First-principles data

Calculations on Mg3B2S6 (Pnnm) with PBE yield an E_f of -0.93 eV per atom.
Calculations on KTe2O6 (Fd-3m, No. 227) with PBE yield an E_f of -1.11 eV per atom.
With LDA, we obtain for B19 WIr an E_f of -0.33 eV per atom.
Calculations on Fe2Co2PdNi (P4/mmm, No. 123) with PBE yield an E_f of 0.02 eV per atom.
With PBE, we obtain for BaSrZrNbO6 (P4mm, No. 99) an E_f of -3.05 eV per atom.
Calculations on LaSn2Ge2 (P-3m1, No. 164) with PBE yield an E_f of -0.27 eV per atom.
Calculations on Y3Sc3InN7 (R3m, No. 160) with PET-OMat-S (machine-learned potential) yield an E_f of -1.53 eV per atom.
Calculations on ordered W0.5Mo0.5Te2 (P-6m2, No. 187) with PW91 (remark: doubtful: it includes the strain energy of another functional's geometry) yield an E_f of -0.18 eV per atom.
Calculations on Au6CTe (P-6m2, No. 187) with PBE+rVV10L (remark: doubtful: it includes the strain energy of another functional's geometry) yield an E_f of 0.78 eV per atom.
With MACE-MPA-0 (machine-learned potential), we obtain for MoCoP2 (P-3m1, No. 164) an E_f of -0.59 eV per atom.
With r2SCAN, we obtain for a sheet of WMoS4 (remark: doubtful: it includes the strain energy of another functional's geometry) an E_f of -0.75 eV per atom.
Experiment gives BeF2 (quartz type, P3121) a formation enthalpy of -1026.8 kJ/mol (298 K). Calculations on beryllium fluoride (Fm-3m, No. 225) with PBE yield an E_f of -2.34 eV per atom.
With PBEsol, we obtain for NiCuIn2 (P2/m) an E_f of -0.14 eV per atom.
Calculations on ScMnO3 (R-3c, No. 167) with r2SCAN (remark: doubtful: it includes the strain energy of another functional's geometry) yield an E_f of -2.81 eV per atom.
With PBE, we obtain for IrRu2 (I4/mcm, No. 140) an E_f of 0.40 eV per atom.
With MACE-MPA-0 (machine-learned potential), we obtain for Hf2ZrTi3N6 (Cm, No. 8) an E_f of -1.76 eV per atom.
With r2SCAN, we obtain for TaNb3W4Mo4 (Cm) (remark: doubtful: it includes the strain energy of another functional's geometry) an E_f of -0.06 eV per atom.
Calculations on GeSi3C3Sn (P3m1) with rVV10 yield an E_f of 0.01 eV per atom.
With PBEsol, we obtain for TiSiC2 (P63mc) an E_f of -0.10 eV per atom.
Calculations on ScGe2TaO6 (Pmm2, No. 25) with MACE-MPA-0 (machine-learned potential) yield an E_f of -2.32 eV per atom.
With r2SCAN, we obtain for V2WTa (Fm-3m) an E_f of -0.02 eV per atom.
Measurements on CuBiS2 (Pnma) find a formation enthalpy of -138.2 kJ/mol (298 K, EMF). With PET-MAD-S 1.6 (machine-learned potential), we obtain for CuBiS2 (R3m, No. 160) an E_f of -0.17 eV per atom.
Measurements on Au2O3 (Fdd2) find a formation enthalpy of -12.98 kJ/mol (298 K). Calculations on auric oxide (Fdd2, No. 43) with r2SCAN (remark: doubtful: it includes the strain energy of another functional's geometry) yield an E_f of -0.17 eV per atom.
Calculations on Hf3NbN4 (P4/mmm) with revPBE yield an E_f of -1.60 eV per atom.